DFT results

Within PBEsol+SOC, orthorhombic B1 In1 Sb2 in Pmm2, #25 is found to have a DOS near EF (about ±0.2 eV) of 0.418 states/eV per atom.